Calculated properties

According to HSE, a Si vacancy with added 3 H near the interface of SiO2 on 4H-SiC(11-20) (2.3 Å into the 4H-SiC from interface 1) (remark: one site in one model; not checked against measurements) has a binding energy (positive if bound) relative to 3 separate atoms of interstitial H 6.8 Å into the 4H-SiC (Fermi level at the CBM of 4H-SiC) of 8.13 eV.